Simulation summary

A Cl atom (in Cl2HSi; bonded to Si; one of 2 alike) of reacted SiHCl3 (split into Cl2HSi (on O) and Cl (on Al)) on a-Al2O3 (7.2 F/nm²) (coverage 0.90 per nm²) was studied in HSE06 ΔSCF on r²SCAN+rVV10 geometries (remark: its lab check passed, but had no case like this; one small patch, and a learned potential made the glass; the surface is metastable, as it has a lower form; other products may be lower), where its core-level Cl 2p3/2 binding energy (from the vacuum level of the adsorbate-free surface, calibrated to one measured line) equals 206.14 eV.

A surface O atom (bonded to H and Ga, and to In of the adsorbate; level with the adsorbate-free surface's top heavy atom) beside the adsorbed product of the step O-H* + InMe3 → O-InMe2* + CH4 on GaAs(110), with one OH on each top Ga and one H on each top As (coverage 0.74 per nm²) was studied in HSE06 ΔSCF on r²SCAN+rVV10 geometries (remark: its lab check passed, but had no case like this; the surface is metastable, as it has a lower form; the product may have lower forms), where its core-level O 1s binding energy (from the vacuum level of the adsorbate-free surface, calibrated to one measured line) equals 536.56 eV.

Within r²SCAN ΔSCF, an In atom (with a share of the trapped electrons; neighbours O at 2.14, 2.20 and 2.22 Å; nearest metal Ga at 2.70 Å; 2.21 Å from the defect) at an O vacancy holding one H (charge -1; as H on metal; the missing O was bonded to 1 In and 2 Ga; nearest metals Ga at 1.6 Å, Ga at 2.0 Å, In at 2.2 Å, Ga at 3.3 Å and Ga at 3.3 Å) in a-InGaO (In:Ga = 1:5) (remark: not checked against measurements; a learned potential made the glass; metals trap two of the electrons, and in HSE06 such forms are almost never as stable as charge +1; without the cell's charged background, about 0.2 eV higher per unit of positive charge) is found to have a core-level In 3d binding-energy shift (relative to its element's mean in the defect-free film) of -0.41 eV.

Within r²SCAN+rVV10, the reaction Si-C + H2S → Si-SH + H-C of one molecule with one Si-C bond in amorphous Si42C10O64 cell representing H-free SiOC with 9 at.% C (at one 1.94 Å bond picked for a low transition state, with the attacked Si bonded to 3 O and 1 C, and the leaving C to 4 Si at angles of 106°, 110° and 114° to the bond, at the transition state) (remark: the glass is a bond-switching model) is found to have a Bader charge of the attacked Si of 3.12 e, a Bader charge of the leaving C of -2.70 e, a Bader charge of the molecule's S of -0.24 e and a Bader charge of the transferred H of 0.16 e.

Within r²SCAN with semicore states, an O atom (bonded to 3 Ga at 1.84 to 1.98 Å) in amorphous phase of In-Ga-Zn-O with 1:4:1 cation stoichiometry (defect-free, quenched sample 3) (remark: such values missed their lab check; a learned potential made the glass) is found to have a quadrupole coupling C_Q of ¹⁷O of 5.25 MHz.

Within CCSD(T)//ωB97X-D3(BJ), SiH(CH3)3 + CH3SH → Si(CH3)3(SCH3) + H2 (gas-phase protonolysis) (remark: the same calculation in ωB97M-V missed its lab check on activation energies) is found to have an activation enthalpy at 298 K (from separated reactants, singlet path) of 189.4 kJ/mol.

H interstitial near the interface of SiO2 and Si0.5Ge0.5(001) strained to Si (4.0 Å into the Si0.5Ge0.5 from interface 2, bonded to 2 Si at charge +1, bonded to 1 Si at charge -1) was studied in hybrid DFT (HSE06) (remark: one site in one model; its depth differs with its charge; this method missed its lab check), where its transition level above valence band of Si0.5Ge0.5 (+1/-1) equals 0.35 eV, its transition level below conduction band of Si0.5Ge0.5 (+1/-1) equals 0.39 eV, its transition level above valence band of amorphous SiO2 (+1/-1) equals 5.04 eV and its transition level below conduction band of amorphous SiO2 (+1/-1) equals 2.43 eV.

Sr on Hf's site next to Y on Hf's site in HfZrO4 (space group Pc) (polar orthorhombic phase, Hf and Zr in alternate (001) planes, charge 0, spin 1/2, about C1 symmetry, nucleus: O with 2 Zr at 2.11 to 2.13 Å, 1 O at 2.30 Å and 1 Sr at 2.45 Å, with the most spin) was studied in r²SCAN on HSE06 geometries (remark: a lower, rearranged state exists), where its quadrupole coupling eQVzz/h of ¹⁷O equals -10.4 MHz and its net spin on the atom (in its Voronoi cell) equals 0.620 electrons.